Computed values

RPBE//rev-vdW-DF2 predicts that the reaction H2O2* → 2 OH* on Rh(111) precovered with 2.5 Me-amd per nm² (1.57 nm² cell, Me-amd: N,N'-dimethylacetamidinate) (remark: the clean surface's value is doubtful; the clean surface's cell may differ in width) has an energy of the transition state less that on the clean surface, both relative to the gas of 0.06 eV.

optB88-vdW//rev-vdW-DF2 predicts that H2O2(ads) → OOH(ads) + H(ads) on Ir(111) with 1.9 nm⁻² of preadsorbed hexafluoroacetylacetonate (1.61 nm² cell, hfac: hexafluoroacetylacetonate) (remark: the same calculation in rev-vdW-DF2 missed its lab check on clean surfaces' barriers; the barrier may be far too high, as the path may not begin at the reactant's lowest pose; only an estimate, as no saddle converged; a reactant or product has no intact minimum; the clean surface's cell may differ in width; further bonds break past the saddle) has an energy of the transition state less that on the clean surface, both relative to the gas of -0.13 eV.

RPBE//rev-vdW-DF2 predicts that the reaction HCOOH* → HCOO* + H* on Ru(10-15) precovered with 2.4 Me-amd per nm² (1.69 nm² cell, Me-amd: N,N'-dimethylacetamidinate) (remark: the clean surface's cell may differ in width) has an energy of the transition state less that on the clean surface, both relative to the gas of 0.57 eV.

RPBE//rev-vdW-DF2 predicts that the reaction MoCp(CO)2(NO)* + O* → Mo(CO)2(NO)* + cyclo[CH(O)CHCHCHCH]* on Mo(321) precovered with 10.8 O per nm² (1.67 nm² cell) (remark: the surface itself rearranges; the layer rearranges into a higher form than its reference, and a lower one may exist; only an estimate, as no saddle converged; the clean surface's cell may differ in width; the clean surface's value is doubtful) has an energy of the transition state less that on the clean surface, both relative to the gas of 3.57 eV.